Computed values

compound & space group & functional & DOS at the Fermi level [per eV per atom] \\
\hline
ThPd & Pnma & DFT (r2SCAN) & 0.83 \\